{"formula": "monoclinic CsAg3Te2", "sg": "C2/m, monoclinic", "xc": "r²SCAN+rVV10", "volumetric mass density [g cm⁻³]": 6.68, "energy above the lowest-energy combination of other phases [meV per atom]": -22, "atomization energy per atom [eV atom⁻¹]": 3.01}
{"formula": "Sr24Ca7PtO32", "sg": "Amm2", "xc": "PBE0", "volumetric mass density [g cm⁻³]": 4.90, "energy above the lowest-energy combination of other phases [meV per atom]": 66}
{"formula": "trigonal ZnGa8V7O24", "sg": "P-3m1, trigonal", "xc": "DFT-HSE06", "volumetric mass density [g cm⁻³]": 5.49, "energy above the lowest-energy combination of other phases [meV per atom]": 84}
{"formula": "monoclinic Ag2CdSnSeS3", "sg": "Pc, monoclinic", "xc": "r²SCAN+rVV10", "volumetric mass density [g cm⁻³]": 5.17, "energy above the lowest-energy combination of other phases [meV per atom]": 20, "atomization energy per atom [eV atom⁻¹]": 3.31}
{"formula": "orthorhombic La3Pd5Si", "sg": "Imma, orthorhombic", "xc": "DFT-r2SCAN", "volumetric mass density [g cm⁻³]": 8.56, "energy above the lowest-energy combination of other phases [meV per atom]": -1, "atomization energy per atom [eV atom⁻¹]": 5.02, "total DOS at the Fermi energy [per eV per atom]": 0.47}
{"formula": "rhombohedral Sr5Al9", "sg": "R-3m, rhombohedral", "xc": "DFT-r2SCAN", "volumetric mass density [g cm⁻³]": 3.21, "energy above the lowest-energy combination of other phases [meV per atom]": -1, "atomization energy per atom [eV atom⁻¹]": 3.25, "total DOS at the Fermi energy [per eV per atom]": 0.42}
{"formula": "rhombohedral Cu7Au6", "sg": "R-3m, rhombohedral", "xc": "DFT-r2SCAN", "volumetric mass density [g cm⁻³]": 14.51, "atomization energy per atom [eV atom⁻¹]": 3.68, "total DOS at the Fermi energy [per eV per atom]": 0.31}
{"formula": "triclinic CaHf27Zr26N54", "sg": "P-1, triclinic", "xc": "DFT-r2SCAN", "volumetric mass density [g cm⁻³]": 10.35, "energy above the lowest-energy combination of other phases [meV per atom]": 48, "atomization energy per atom [eV atom⁻¹]": 7.29, "total DOS at the Fermi energy [per eV per atom]": 0.30}